Calculated properties

MoV3Se8 (Pm) | HSE06 | density of states within about 0.4 eV of the Fermi level 0.106 states/eV per atom | spin polarisation near the Fermi level -4.97 % | largest spin moment on one atom 1.282 μB
VCoPt<sub>14</sub> (P4/mmm, tetragonal), neutral platinum vacancy (Vac<sub>Pt</sub>) (site 4 of 5), supercell of 32 atoms | PBEsol | density of states within about 0.4 eV of the Fermi level 1.196 states/eV per atom | spin polarisation near the Fermi level -9.18 % | net spin moment of the cell 5.832 μB | largest spin moment on one atom 2.004 μB
fluorite-type PtAl2 (Fm-3m) | r2SCAN | density of states within about 0.4 eV of the Fermi level 0.378 states/eV per atom
TaRu<sub>2</sub>RhAl<sub>2</sub> (P4mm, tetragonal) | PBEsol | density of states within about 0.4 eV of the Fermi level 0.582 states/eV per atom
ZrTi<sub>6</sub>Sn<sub>2</sub>Si<sub>2</sub> (R3m, rhombohedral) | revTPSS | density of states within about 0.4 eV of the Fermi level 1.006 states/eV per atom
Al<sub>4</sub>Hf<sub>2</sub>NbC<sub>6</sub> (R-3m, rhombohedral), zirconium substituting for hafnium (ZrHf), 1/8 substitution | HSE06 | density of states within about 0.4 eV of the Fermi level 0.140 states/eV per atom
VCo7 (Fm-3m), Mn substituting for V, 1 in 4 | r²SCAN+rVV10 (remark: doubtful) | density of states within about 0.4 eV of the Fermi level 0.726 states/eV per atom | spin polarisation near the Fermi level -56.74 % | net spin moment of the cell 46.04 μB | largest spin moment on one atom 3.563 μB
Zr<sub>2</sub>TiC<sub>2</sub> (C2/m, monoclinic), neutral titanium vacancy (VTi), supercell of 30 atoms | r²SCAN+SOC | density of states within about 0.4 eV of the Fermi level 0.516 states/eV per atom
Y2IrRh3Ge4 (C222) | HSEsol | density of states within about 0.4 eV of the Fermi level 0.313 states/eV per atom
Ba<sub>3</sub>Hg<sub>10</sub>In (C2/m, monoclinic), neutral barium vacancy (VBa) (18-fold site), supercell of 28 atoms | PBEsol | density of states within about 0.4 eV of the Fermi level 0.484 states/eV per atom
Ba<sub>2</sub>RhCu<sub>2</sub> (R-3m, rhombohedral) | r2SCAN | density of states within about 0.4 eV of the Fermi level 0.761 states/eV per atom
Cu<sub>3</sub>AsS<sub>4</sub> (I-42m, tetragonal) | WC | density of states within about 0.4 eV of the Fermi level 0.207 states/eV per atom
SrCa<sub>2</sub>LaIr (P4/mmm, tetragonal), neutral calcium-on-strontium antisite (CaSr), supercell of 30 atoms | rev-vdW-DF2 | density of states within about 0.4 eV of the Fermi level 0.749 states/eV per atom
Pt<sub>2</sub>Ni<sub>2</sub>Cu<sub>5</sub>Al (C2, monoclinic) | r²SCAN+rVV10 | density of states within about 0.4 eV of the Fermi level 0.507 states/eV per atom
MgPtAl<sub>5</sub> (P4/mmm, tetragonal), gallium substituting for aluminum (GaAl) (11-fold site), 1/20 substitution | AM05 | density of states within about 0.4 eV of the Fermi level 0.338 states/eV per atom
AlNbCN (P3m1, trigonal) | HSE06 | density of states within about 0.4 eV of the Fermi level 0.131 states/eV per atom
RuCo<sub>2</sub>NiPtAl<sub>5</sub> (Amm2, orthorhombic) | PBEsol | density of states within about 0.4 eV of the Fermi level 0.444 states/eV per atom | energy of mixing from RuCo2Ni2Al5 and RuCo2Pt2Al5 in the Amm2 structure 11.01 meV/atom
YRuIn3 (Pm-3m), Pt substituting for Ru, 1 in 6 | r²SCAN+rVV10 | density of states within about 0.4 eV of the Fermi level 0.410 states/eV per atom
Mn<sub>3</sub>FeC<sub>4</sub> (Pmm2, orthorhombic) | r2SCAN | density of states within about 0.4 eV of the Fermi level 0.580 states/eV per atom | spin polarisation near the Fermi level -9.50 % | shear modulus (Hill average) 67.15 GPa | Young's modulus (Hill average) 174.1 GPa | largest spin moment on one atom 2.444 μB | Poisson's ratio (Hill average) 0.296
CaTi2O4-type FeCr<sub>2</sub>O<sub>4</sub>, neutral chromium vacancy (VCr), supercell of 42 atoms | PBEsol (remark: doubtful: the moment doesn't fit the electron count, so bands are partly filled on this k-mesh) | density of states within about 0.4 eV of the Fermi level 0.387 states/eV per atom | spin polarisation near the Fermi level -7.13 % | net spin moment of the cell 3.172 μB | largest spin moment on one atom 3.531 μB
W<sub>3</sub>Co<sub>2</sub>Al<sub>3</sub> (P-62m, hexagonal) | optB88-vdW | density of states within about 0.4 eV of the Fermi level 0.754 states/eV per atom
Y<sub>4</sub>Po<sub>3</sub>Te (Pm-3m, cubic) | r2SCAN | density of states within about 0.4 eV of the Fermi level 0.600 states/eV per atom
Ti<sub>5</sub>TaC<sub>5</sub> (P-1, triclinic), neutral titanium vacancy (VTi) (site 2 of 3), supercell of 33 atoms | r2SCAN | density of states within about 0.4 eV of the Fermi level 0.352 states/eV per atom
Nb2SSe3 (P-6m2), neutral Nb vacancy (site 3 of 3), 36-atom cell | HSE06+D3(BJ) (remark: doubtful: the cells may differ in a second way, such as a distortion that only some of them made, so their differences needn't come from the stated change) | density of states within about 0.4 eV of the Fermi level 0.610 states/eV per atom